Calculated properties

| Compound | Symmetry | Case | Theory | Mean atomic volume [Å^3/atom] |
|---|---|---|---|---|
| Ge₃Sn₅ | P4̄3m | - | GFN1-xTB (tight binding) | 29.6 |
| NiAl3 | C2/m | - | DFT-r2SCAN | 13.8 |
| lead orthogermanate | P1 | - | rVV10 | 16.9 |
| SnPtS2Se2 | P-3m1 | +2% biaxial strain in the (0001) plane | HSE06+D3(BJ) | 21.1 |
| RuRh₂Zn | I4̄m2 | - | DFT-r2SCAN | 13.6 |
| Zr2VN3 | C2/m | - | SevenNet-0 (machine-learned potential) | 11.2 |
| Pb₄SSe₂Te | P2/m | - | r²SCAN+rVV10 | 29.6 |
| Al₂Cl₂I₃Br | P1 | - | r²SCAN+D3(BJ) | 30.7 |
| La₃CoSn | Pm3̄m | +1.6% biaxial strain in the (111) plane | DFT-PBEsol | 28.9 |
| Ir2B | P63/mmc | - | r²SCAN+SOC | 11.8 |
| HfW₃S₆Te₂ | P3m1 | - | HSE06+D3(BJ) | 19.1 |
| CaMgIn | P4/nmm | at 1 GPa | PET-OMat-S (machine-learned potential) | 27.4 |